DFT results

Q: What does HISS give for Ca2Ag5Zn5 (Pmmm, No. 47)?
A: The electronic density of states near the Fermi level (within about 0.4 eV) is 0.359 states/eV per atom.

Task: estimate the BEEF-vdW result for β-MoGe2 (I4/mmm).
Answer: electronic density of states near the Fermi level (within about 0.4 eV) 0.242 states/eV per atom

Task: estimate the r²SCAN result for a Mn substitutional on Cr in CrCo2Zn2 (I4/mmm, No. 139) (substitution level 1/5).
Answer: electronic density of states near the Fermi level (within about 0.4 eV) 0.677 states/eV per atom

Task: estimate the HSE12 result for a neutral missing Zn atom (site 2 of 3) in Ag6Zn6Sn (C2/m, No. 12) (26-atom host supercell).
Answer: electronic density of states near the Fermi level (within about 0.4 eV) 0.238 states/eV per atom

Task: estimate the rev-vdW-DF2 result for a W substitutional on Nb in 2H-niobium disulfide (P6_3/mmc, No. 194) (substitution level 1/8).
Answer: electronic density of states near the Fermi level (within about 0.4 eV) 0.653 states/eV per atom

Task: estimate the PBEsol result for neutral interstitial Sn in ZrTi6Sn4 (R-3m, No. 166) (33-atom host supercell).
Answer: electronic density of states near the Fermi level (within about 0.4 eV) 0.927 states/eV per atom

Q: What does PBEsol give for Nb8As3P5 (Pmm2, No. 25)?
A: The electronic density of states near the Fermi level (within about 0.4 eV) is 0.279 states/eV per atom.

Q: What does PBEsol give for a neutral Ga-on-Sb antisite in GaGeSb (R-3m) (24-atom cell)?
A: The electronic density of states near the Fermi level (within about 0.4 eV) is 0.226 states/eV per atom.

Q: What does BEEF-vdW give for a P substitutional on Ge (next to 2 Ge and 2 Sn) in SnGe (P-4m2, No. 115) (substitution level 1/16)?
A: The electronic density of states near the Fermi level (within about 0.4 eV) is 0.176 states/eV per atom.

Task: estimate the PBEsol result for a Cl substitutional on Se (site 2 of 2) in Y5SbSe4 (C2/m, No. 12) (substitution level 1/20).
Answer: electronic density of states near the Fermi level (within about 0.4 eV) 0.483 states/eV per atom

Task: estimate the r²SCAN+rVV10 result for F substituting for B (site 2 of 6) in Na3B20 (P2/m) (1 in 40).
Answer: electronic density of states near the Fermi level (within about 0.4 eV) 0.081 states/eV per atom

Task: estimate the r²SCAN+D4 result for SrCuGaSi2 (I-4m2, No. 119).
Answer: electronic density of states near the Fermi level (within about 0.4 eV) 0.182 states/eV per atom

Q: What does r²SCAN give for MgAu6Ag (P-6m2, No. 187)?
A: The electronic density of states near the Fermi level (within about 0.4 eV) is 0.289 states/eV per atom.

Q: What does PBEsol give for a neutral Ca-on-Al antisite in CaCu2Al (P63/mmc) (32-atom cell)?
A: The electronic density of states near the Fermi level (within about 0.4 eV) is 0.473 states/eV per atom.

Task: estimate the r²SCAN+SOC result for Si substituting for P (next to 1 La, 2 Sc and 3 Y) in LaY2ScP4 (P2/m) (1 in 16).
Answer: electronic density of states near the Fermi level (within about 0.4 eV) 0.212 states/eV per atom

Q: What does LDA give for Y8SiSe3S4 (R-3m, No. 166)?
A: The electronic density of states near the Fermi level (within about 0.4 eV) is 0.372 states/eV per atom.

Q: What does r²SCAN+D3(BJ)+SOC give for a neutral missing Rh atom (6-fold site) in Ba3Rh7B2 (C2/m, No. 12) (36-atom host supercell)?
A: The electronic density of states near the Fermi level (within about 0.4 eV) is 0.742 states/eV per atom.

Q: What does AM05 give for a Bi substitutional on Ge (site 1 of 2) in Pt2Ge (P31m, No. 157) (substitution level 1/18)?
A: The electronic density of states near the Fermi level (within about 0.4 eV) is 0.205 states/eV per atom.

Task: estimate the HISS result for a neutral missing Sc atom in ScHf2Pt2 (P4/mbm, No. 127) (30-atom host supercell).
Answer: electronic density of states near the Fermi level (within about 0.4 eV) 0.564 states/eV per atom

Task: estimate the HSE06 result for a neutral Ge-on-Sn antisite in SnSi3C2Ge2 (Fmm2) (32-atom cell) (remark: doubtful: the cells may differ in a second way, such as a distortion that only some of them made, so their differences needn't come from the stated change).
Answer: electronic density of states near the Fermi level (within about 0.4 eV) 0.173 states/eV per atom

Task: estimate the mTASK result for Rb4PtP2 (C2/m, No. 12).
Answer: electronic density of states near the Fermi level (within about 0.4 eV) 0.779 states/eV per atom

Q: What does rev-vdW-DF2 give for TaWS4 (R3m, No. 160)?
A: The electronic density of states near the Fermi level (within about 0.4 eV) is 0.344 states/eV per atom.

Task: estimate the WC result for PdAl3 (P21/m).
Answer: electronic density of states near the Fermi level (within about 0.4 eV) 0.276 states/eV per atom

Task: estimate the r²SCAN result for MnFePdNi (Cm, No. 8) (remark: doubtful).
Answer: electronic density of states near the Fermi level (within about 0.4 eV) 0.914 states/eV per atom and maximum atom-resolved spin moment 3.812 μB